DFT results

We ran r2SCAN+rVV10 on Ag2BaGeTe4 (I222, no. 23) and found that its magnetization M is 0.00 μB per atom.
We ran DFT (r2SCAN) on Bi3Br2O4Tl (Amm2, no. 38) and found that its theoretical electronic band gap is 1.90 eV.
We ran DFT (r2SCAN) on TmCuMo2O8 (C2/c) (remark: 4f moments left out) and found that its magnetization M is 0.00 μB per atom.
When a (112)-oriented Hg2In2Sr surface (I4/mmm, no. 139) is calculated with DFT (r2SCAN), the work function is 3.65 eV.